Within HSE06 ΔSCF on r²SCAN+rVV10 geometries, a surface O atom (bonded to H and Hf, and to Al of the adsorbate; 0.2 Å below the adsorbate-free surface's top heavy atom) beside the adsorbed product of the step O-H* + AlMe3 → O-AlMe2* + CH4 on hydroxylated m-HfO₂(1̄11) with 2.3 terminal OH, 2.3 bridging OH and 2.3 H₂O per nm² (coverage = 0.76/nm2) (remark: its lab check passed, but had no case like this; the product may have lower forms) is found to have an O 1s core-level binding energy (CLBE, from the surface's pre-adsorption vacuum level, aligned to one measured peak) of 536.94 eV and a XPS chemical shift of O 1s from the substrate component of 2.21 eV.
An O atom (in C3H6O2; bonded to C, and to Si of the surface) of reacted EtCOOH (turned into C4H9O2 (with CH3 from the slab, on Si)) on a-SiO₂ terminated by OSi(CH3)3 (2.1 nm⁻²) and OH (2.1 nm⁻²) (coverage = 0.69/nm2) was studied in r²SCAN ΔSCF on r²SCAN+rVV10 geometries (remark: its lab check passed, but had no case like this; one small patch, and a learned potential made the glass; the surface is metastable, as it has a lower form; other products may be lower), where its O 1s core-level binding energy (CLBE, from the surface's pre-adsorption vacuum level, aligned to one measured peak) equals 536.56 eV, its XPS chemical shift of O 1s from the substrate component equals -1.03 eV, its O 1s BE shift from the substrate line (initial-state part only) equals -0.99 eV and its O 1s XPS shift due to final-state effects, measured from the substrate's own peak equals -0.04 eV.